{"compound": "β-Si3N4 (0001) with surface densities of 6.0 nm⁻² for NH2 and 6.0 nm⁻² for NH", "system": "Sb atom (in C4H12N2Sb; bonded to 2 N, and to N of the surface) of the adsorbed product of the step N-H* + Sb(NMe2)3 → N-Sb(NMe2)2* + HNMe2, coverage 0.67 per nm²", "method": "HSE06 ΔSCF on r²SCAN+rVV10 geometries", "remark": "its lab check passed, but had no case like this; its calibration, in a metal, may not carry over; the product may have lower forms; less sure, as electrons probably drifted into a level that the hole pulls down", "Sb 3d5/2 binding energy (referenced to the vacuum level of the adsorbate-free surface, calibrated to one measured line) [eV]": 533.62}